With r2SCAN+rVV10, we obtain for clean monoclinic HfO₂(1̄11) substrate after SiBr₄ adsorption (molecular adsorption, coverage 0.76 nm⁻²) (remark: at best metastable, as a reacted form is lower in r2SCAN+rVV10; a bond of the surface opens) a deformation energy of the surface of 1.37 eV, a deformation energy of the adsorbate of 1.94 eV, an interaction energy of the deformed adsorbate and surface of -4.66 eV, a nonlocal dispersion term of the adsorption energy of -0.59 eV, a zero-point energy change on adsorption of 0.02 eV and a highest harmonic wavenumber of the adsorbate of 710 cm-1.

With rev-vdW-DF2, we obtain for CH₃OH* dissociation into CH₃* and OH* on Mo(110) with 4.5 preadsorbed N(CH₃)₂ per nm² (periodic surface cell of 1.12 square nanometres) (remark: this method missed its lab check on clean surfaces' barriers; the layer rearranges into a higher form than its reference, and a lower one may exist; only an estimate, as no saddle converged) an activation barrier from the adsorbed reactant of 0.90 eV, a reverse activation barrier from the separately adsorbed products of 2.51 eV and an energy of the transition state relative to the gas-phase reactant of 0.60 eV.